reaction MoCp(CO)* → Mo(CO)* + (Cp)* on Mo(111)
functional: optB88-vdW//rev-vdW-DF2
remark: this method puts whole depositions too far uphill
ΔE_rxn (species adsorbed separately): 0.17 eV

the reaction Ru(acac)2(CO)2* → Ru(acac)(CO)2* + acac* on Ru(10-15), acac: acetylacetonate
functional: r2SCAN+rVV10//rev-vdW-DF2
remark: this method puts whole depositions too far uphill
ΔE_rxn (species adsorbed separately): -2.84 eV

methylated amorphous SiO2 (a model of SiOCH), with 2.8 Si-CH3 and 1.4 OH per nm², reaction O-H* + Si(OH)(OtBu)3 → O-Si(OH)(OtBu)2* + tBuOH (Si(OH)(OtBu)3 = tris(tert-butoxy)(hydroxy)silane), 1.45 nm² cell
functional: rev-vdW-DF2//r2SCAN+rVV10
remark: not checked against measurements; one patch of a glass that a learned potential made; the slab may have a lower form
reaction energy before product desorption, relative to the separated reactants: -0.97 eV
reaction energy from the separated reactants to the separated products: -0.49 eV
net reaction energy with reactants and products at infinite separation and the surface annealed: -0.65 eV
product desorption energy: 0.48 eV

elementary step cyclo[CCH(O)CHCHCHCH]* → cyclo[CCCH(O)CHCHCH]* + H* on the Rh(211) surface
functional: r2SCAN+rVV10//rev-vdW-DF2
remark: not checked against measurements; the slab's lower magnetic state isn't used
ΔE_rxn (species adsorbed separately): -0.16 eV